Within LAK on r2SCAN geometries, a Ga atom (bonded to 4 O at 1.79 to 1.91 Å) in Ga<sub>2</sub>O<sub>3</sub> in the amorphous phase (defect-free quenched configuration #6) (remark: such values missed their lab check; a learned potential made the glass; the sign means little, as η is near 1) is found to have a quadrupole interaction constant C_Q of the ⁷¹Ga nucleus of -19.8 MHz. A Ga atom (bonded to 4 O; to 5 O without the defect; 3.92 Å from the defect) at an O vacancy (charge 0; the missing O was bonded to 2 In and 1 Ga; nearest metals Ga at 1.4 Å, In at 2.1 Å, In at 2.5 Å, Ga at 2.9 Å and Ga at 3.3 Å) in amorphous In-Ga-O with In:Ga = 1:2 was studied in LAK on r2SCAN geometries (remark: such values missed their lab check; a learned potential made the glass; the sign means little, as η is near 1), where its quadrupole interaction constant C_Q of the ⁷¹Ga nucleus equals -23.2 MHz. Within DFT-r2SCAN, a Ga atom (bonded to 4 O; 3.88 Å from the defect) at an O vacancy holding one H (charge -1; as H on metal; the missing O was bonded to 1 In and 2 Ga; nearest metals In at 1.7 Å, Ga at 1.9 Å, Ga at 1.9 Å, Ga at 3.2 Å and Ga at 3.6 Å) in a-InGaZnO (In:Ga:Zn = 1:4:1) (remark: such values missed their lab check; a learned potential made the glass; metals trap two of the electrons, and in HSE06 such forms are almost never as stable as charge +1) is found to have a quadrupole interaction constant C_Q of the ⁷¹Ga nucleus of -22.0 MHz and an electric field gradient asymmetry parameter of 0.47. Within HSE06 on r2SCAN geometries, a Ga atom (neighbours O at 1.81, 1.87 and 1.87 Å; H at 1.56 Å; nearest metal Ga at 3.04 Å; 1.56 Å from the defect) at an O vacancy holding one H (charge -1; as H on metal; the missing O was bonded to 2 In and 2 Ga; nearest metals Ga at 1.8 Å, In at 2.3 Å, In at 2.6 Å, Ga at 3.4 Å and Ga at 3.5 Å) in amorphous In-Ga-O with In:Ga = 3:1 (remark: such values missed their lab check; a learned potential made the glass; the structure isn't a minimum in HSE06; it may ionize in a larger cell; metals trap two of the electrons, and in HSE06 such forms are almost never as stable as charge +1; includes a lasting rearrangement of the glass) is found to have a quadrupole interaction constant C_Q of the ⁷¹Ga nucleus of 20.6 MHz and an electric field gradient asymmetry parameter of 0.68. Within LAK on r2SCAN geometries, a Ga atom (bonded to 5 O at 1.88 to 1.95 Å) in amorphous In-Ga oxide (In:Ga = 1:5) (defect-free, quenched sample 8) (remark: such values missed their lab check; a learned potential made the glass) is found to have a quadrupole interaction constant C_Q of the ⁷¹Ga nucleus of 18.2 MHz. Within r2SCAN with semicore states, a Ga atom (bonded to 4 O at 1.80 to 1.89 Å) (the 3rd highest in coupling of 3 such) in a-InGaZnO (In:Ga:Zn = 2:1:2) (defect-free quenched configuration #6) (remark: such values missed their lab check; a learned potential made the glass) is found to have a quadrupole interaction constant C_Q of the ⁷¹Ga nucleus of 11.6 MHz. A Ga atom (bonded to 5 O; to 4 O without the defect; 3.75 Å from the defect) at an O vacancy (charge +2; the missing O was bonded to 2 Ga and 1 Zn; nearest metals Ga at 1.8 Å, Zn at 2.3 Å, Ga at 2.4 Å, Ga at 3.1 Å and Ga at 3.1 Å) in amorphous Ga-Zn oxide (Ga:Zn = 2:1) was studied in HSE06 on r2SCAN geometries (remark: such values missed their lab check; a learned potential made the glass), where its quadrupole interaction constant C_Q of the ⁷¹Ga nucleus equals 10.3 MHz. Within LAK on r2SCAN geometries, a Ga atom (with a share of the trapped electrons; neighbours O at 1.86, 1.89 and 1.91 Å; nearest metal Ga at 2.40 Å; 1.43 Å from the defect) at an O vacancy with one H 2.2 Å away (charge -1; as H on metal; the missing O was bonded to 2 Ga and 1 Zn; the metals nearest to the vacant site are Ga at 1.4 Å, Ga at 1.6 Å, Zn at 2.4 Å, Ga at 2.7 Å and Zn at 3.1 Å) in amorphous Ga-Zn-O with Ga:Zn = 5:1 (remark: such values missed their lab check; a learned potential made the glass; metals trap two of the electrons; the sign means little, as η is near 1) is found to have a quadrupole interaction constant C_Q of the ⁷¹Ga nucleus of -16.5 MHz and an electric field gradient asymmetry parameter of 0.89. A Ga atom (bonded to 4 O; 3.58 Å from the defect) at interstitial H (charge -1; as a hydroxyl; nearest metals Zn at 2.7 Å, Ga at 2.7 Å, Ga at 2.9 Å, In at 2.9 Å and Ga at 3.2 Å) in a-InGaZnO (In:Ga:Zn = 1:3:2) was studied in HSE06 on r2SCAN geometries (remark: such values missed their lab check; a learned potential made the glass; metals trap two of the electrons, and in HSE06 such forms are almost never as stable as charge +1), where its quadrupole interaction constant C_Q of the ⁷¹Ga nucleus equals 24.4 MHz. Within LAK on r2SCAN geometries, a Ga atom (bonded to 5 O; 3.73 Å from the defect) at an O vacancy holding one H (charge -1; as H on metal; the missing O was bonded to 2 In, 1 Ga and 1 Zn; nearest metals In at 1.7 Å, Zn at 2.2 Å, Ga at 2.3 Å, In at 3.1 Å and Ga at 3.4 Å) in a-InGaZnO (In:Ga:Zn = 2:3:1) (remark: such values missed their lab check; a learned potential made the glass; it may ionize in a larger cell; metals trap two of the electrons, and in HSE06 such forms are almost never as stable as charge +1) is found to have a quadrupole interaction constant C_Q of the ⁷¹Ga nucleus of 12.9 MHz. Within LAK on r2SCAN geometries, a Ga atom (bonded to 4 O; 3.62 Å from the defect) at interstitial H (charge +1; as a hydroxyl; nearest metals In at 2.5 Å, In at 2.7 Å, In at 2.8 Å, Zn at 2.9 Å and Zn at 3.1 Å) in a-InGaZnO (In:Ga:Zn = 2:1:3) (remark: such values missed their lab check; a learned potential made the glass) is found to have a quadrupole interaction constant C_Q of the ⁷¹Ga nucleus of 12.4 MHz. A Ga atom (bonded to 4 O; 3.04 Å from the defect) at an O vacancy with one H 2.8 Å away (charge -1; as H on metal; the missing O was bonded to 2 Ga and 1 Zn; the metals nearest to the vacant site are Ga at 1.5 Å, Zn at 1.9 Å, Ga at 2.1 Å, Zn at 3.3 Å and Ga at 3.4 Å) in amorphous Ga-Zn-O with Ga:Zn = 1:1 was studied in DFT-r2SCAN (remark: such values missed their lab check; a learned potential made the glass; metals trap two of the electrons), where its quadrupole interaction constant C_Q of the ⁷¹Ga nucleus equals 22.7 MHz and its electric field gradient asymmetry parameter equals 0.86. Within LAK on r2SCAN geometries, a Ga atom (bonded to 4 O at 1.80 to 1.89 Å) in a-InGaZnO (In:Ga:Zn = 4:1:1) (defect-free quenched configuration #6) (remark: such values missed their lab check; a learned potential made the glass) is found to have a quadrupole interaction constant C_Q of the ⁷¹Ga nucleus of 21.8 MHz. Within DFT-r2SCAN, a Ga atom (bonded to 4 O; 3.05 Å from the defect) at an O vacancy holding one H (charge +1; as H on metal; the missing O was bonded to 1 In and 2 Ga; nearest metals Ga at 1.8 Å, In at 2.3 Å, Zn at 2.8 Å, Zn at 2.8 Å and Zn at 3.1 Å) in amorphous In-Ga-Zn oxide (In:Ga:Zn = 1:2:1) (remark: such values missed their lab check; a learned potential made the glass) is found to have a quadrupole interaction constant C_Q of the ⁷¹Ga nucleus of 8.2 MHz and an electric field gradient asymmetry parameter of 0.88. A Ga atom (bonded to 5 O; 3.39 Å from the defect) at an O vacancy holding one H (charge +1; as H on metal; the missing O was bonded to 1 In and 2 Ga; nearest metals Ga at 1.6 Å, In at 2.2 Å, Ga at 2.8 Å, In at 3.4 Å and Ga at 3.6 Å) in amorphous In-Ga-O with In:Ga = 1:1 was studied in HSE06 on r2SCAN geometries (remark: such values missed their lab check; a learned potential made the glass; includes a lasting rearrangement of the glass), where its quadrupole interaction constant C_Q of the ⁷¹Ga nucleus equals 19.4 MHz. Within DFT-r2SCAN, a Ga atom (with a share of the trapped electrons; neighbours O at 1.90, 1.97 and 1.97 Å; nearest metal In at 3.06 Å; 1.5 Å from the defect) at an O vacancy (charge 0; the missing O was bonded to 2 In and 1 Ga; nearest metals Ga at 1.5 Å, In at 1.9 Å, In at 2.4 Å, In at 3.2 Å and Ga at 3.3 Å) in amorphous In-Ga-O with In:Ga = 2:1 (remark: such values missed their lab check; a learned potential made the glass) is found to have a quadrupole interaction constant C_Q of the ⁷¹Ga nucleus of 26.9 MHz and an electric field gradient asymmetry parameter of 0.08. A Ga atom (with a share of the trapped electrons; neighbours O at 1.86, 1.89 and 1.95 Å; nearest metal Ga at 2.58 Å; 1.44 Å from the defect) at an O vacancy with one H 2.1 Å away (charge -1; as H on metal; the missing O was bonded to 2 Ga and 1 Zn; the metals nearest to the vacant site are Ga at 1.4 Å, Ga at 1.4 Å, Zn at 1.9 Å, Ga at 3.8 Å and In at 3.8 Å) in a-InGaZnO<sub>4</sub> at a low density of 5.24 g/cm³ was studied in HSE06 on r2SCAN geometries (remark: such values missed their lab check; a learned potential made the glass; metals trap two of the electrons, and in HSE06 such forms are almost never as stable as charge +1), where its quadrupole interaction constant C_Q of the ⁷¹Ga nucleus equals -17.6 MHz and its electric field gradient asymmetry parameter equals 0.59. A Ga atom (with a share of the trapped electrons; neighbours O at 1.89, 1.93 and 1.96 Å; nearest metal Ga at 2.52 Å; 1.64 Å from the defect) at an O vacancy with one H 2.8 Å away (charge -1; as H on metal; the missing O was bonded to 3 Ga; the metals nearest to the vacant site are Ga at 1.5 Å, Ga at 1.6 Å, Ga at 2.5 Å, Zn at 3.3 Å and Zn at 3.7 Å) in amorphous Ga-Zn-O with Ga:Zn = 1:2 was studied in LAK on r2SCAN geometries (remark: such values missed their lab check; a learned potential made the glass; metals trap two of the electrons, and in HSE06 such forms are almost never as stable as charge +1; the sign means little, as η is near 1), where its quadrupole interaction constant C_Q of the ⁷¹Ga nucleus equals -22.7 MHz and its electric field gradient asymmetry parameter equals 0.96. Within r2SCAN with semicore states, a Ga atom (bonded to 5 O at 1.85 to 2.04 Å) in a-InGaZnO (In:Ga:Zn = 3:2:1) (defect-free quenched configuration #3) (remark: such values missed their lab check; a learned potential made the glass) is found to have a quadrupole interaction constant C_Q of the ⁷¹Ga nucleus of 10.7 MHz. Within LAK on r2SCAN geometries, a Ga atom (bonded to 5 O; to 4 O without the defect; 3.27 Å from the defect) at an O vacancy with one H 3.9 Å away (charge -1; as H on metal; the missing O was bonded to 2 In and 1 Zn; the metals nearest to the vacant site are Ga at 1.1 Å, Zn at 1.8 Å, Zn at 2.0 Å, In at 3.3 Å and Zn at 3.4 Å) in a-InGaZnO (In:Ga:Zn = 3:1:1) (remark: such values missed their lab check; a learned potential made the glass; it may ionize in a larger cell; metals trap two of the electrons, and in HSE06 such forms are almost never as stable as charge +1) is found to have a quadrupole interaction constant C_Q of the ⁷¹Ga nucleus of 25.1 MHz.